DFT results

Task: estimate the r2SCAN result for Ba2FeTaO6 in Fm-3m, #225.
Answer: largest atomic magnetic moment 3.96 μB, μ_0M 0.00 T and energetic preference for ferromagnetism over the lowest-lying alternative ordering -29 meV per magnetic atom

Q: What does r2SCAN+rVV10 give for SrAu2Al2 in P4/nmm, #129?
A: The principal component of the electric field gradient at the aluminum nucleus is -0.44 10²¹ V/m², the Al quadrupolar asymmetry parameter η_Q is 0.00 and the max. ν_NQR(²⁷Al) is 0.46 MHz.

Task: estimate the r2SCAN result for ZrSnO4 in Pnc2, #30.
Answer: hydrostatic piezoelectric charge coefficient 2.4 pC/N, lowest eigenvalue of the piezoelectric strain tensor d_3jk (field along polar axis 3) -2.3 pC/N, maximum shear piezoelectric coefficient 26.2 pC/N and largest squared coupling factor of the thickness-shear mode 13.5 %

Q: What does r2SCAN+rVV10 give for Pb2AcF7 in R3m, #160?
A: The E_form is -3.37 eV per atom.

Q: What does r2SCAN give for LiSnBr3 in P63?
A: The ε_elec from r2SCAN is 4.68.

Task: estimate the r2SCAN result for RbNbMoO6 in Ima2, #46.
Answer: E_form -2.49 eV per atom

Q: What does r2SCAN give for Li3SbS3 in R3m, #160?
A: The max. k_t² is 3.1 %, the highest longitudinal piezoelectric charge constant is 9.3 pC/N, the maximum longitudinal piezoelectric stress coefficient is 0.34 C m⁻², the maximum e31,f is 0.26 C m⁻², the maximum longitudinal piezoelectric voltage coefficient is 130.9 mV m/N and the maximum energy harvesting figure of merit e31,f²/ε is 0.7 GPa.

Q: What does r2SCAN+rVV10 give for Pb3GeTe4 in R3m, #160?
A: The E_form is -0.35 eV per atom.